Computed values

Task: estimate the revTPSS result for rhombohedral La2Rh3Ni [R-3m].
Answer: average volume per atom 17.6 Å^3/atom

Q: What does PET-OMAD-S (machine-learned potential) give for cubic Hf2C [Fd-3m]?
A: The average volume per atom is 16.2 Å^3/atom.

Q: What does r2SCAN+D3(BJ) give for rhombohedral ZrS2 (zirconium(IV) sulfide) [R-3m]?
A: The average volume per atom is 22.9 Å^3/atom.

Q: What does PET-OMat-S (machine-learned potential) give for orthorhombic Cd4S3Te [Pmn21]?
A: The average volume per atom is 28.4 Å^3/atom.

Task: estimate the PET-OMAD-S (machine-learned potential) result for rhombohedral MgZnC2N4 [R-3m] (superlattice with 2/2 periodicity).
Answer: average volume per atom 10.7 Å^3/atom

Task: estimate the r2SCAN+rVV10 result for hexagonal Ta2NiAl3 [P63/mmc] (external pressure of 10 GPa).
Answer: average volume per atom 13.8 Å^3/atom

Task: estimate the DFT (r2SCAN) result for trigonal ScIn2N3 [P3m1] (+1% isotropic strain within the (0001) plane).
Answer: average volume per atom 15.5 Å^3/atom

Q: What does HISS+SOC give for tetragonal Ta3In [P4/mmm] (+1.2% isotropic strain within the (100) plane)?
A: The average volume per atom is 18.8 Å^3/atom.